Computed values

RPBE//rev-vdW-DF2 gives CH3CHOH adsorbed on Mo(110) precovered with 2.3 (EtCp) per nm² (1.75 nm² cell) (remark: the same calculation in rev-vdW-DF2 missed its lab check on clean surfaces; the clean surface's cell may differ in width) an adsorption energy difference from the bare surface (positive if weaker) of 0.47 eV.
r²SCAN+rVV10//rev-vdW-DF2 gives CH₃CH₂O on Ru(0001) with 1.3 dmpd nm⁻² preadsorbed (1.59 nm² cell, dmpd: 2,4-dimethylpentadienyl) (remark: the same calculation in rev-vdW-DF2 missed its lab check on clean surfaces; the clean surface's cell may differ in width) an adsorption energy difference from the bare surface (positive if weaker) of 0.19 eV.
rev-vdW-DF2 predicts that Rh(EtCp)(chd) adsorbed on Rh(211) precovered with 7.9 NH per nm² (1.78 nm² cell, chd: 1,3-cyclohexadiene) (remark: this method missed its lab check on clean surfaces; an adsorbate's ring lies on the surface, and has nearly left its metal; it binds differently on the clean surface) has an adsorption energy difference from the bare surface (positive if weaker) of 2.59 eV.
RPBE//rev-vdW-DF2 gives CH₃CH₂I* on Ir(111) at an EtCp precoverage of 1.9 nm⁻² (1.61 nm² of surface per periodic cell) (remark: the same calculation in rev-vdW-DF2 missed its lab check on clean surfaces; the clean surface's cell may differ in width) an adsorption energy difference from the bare surface (positive if weaker) of 0.08 eV.
optB88-vdW//rev-vdW-DF2 predicts that Co(CO)₃(NO) adsorbed on the Si-precovered (13.7 nm⁻²), Co/Si-terminated (100) surface of CoSi (1.17 nm² of surface per periodic cell) (remark: the same calculation in rev-vdW-DF2 missed its lab check on clean surfaces; an adsorbed state may be short-lived; a pose with a barely broken bond is lower; it may split as it lands; the clean surface was searched harder than the layer) has an adsorption energy difference from the bare surface (positive if weaker) of 0.09 eV.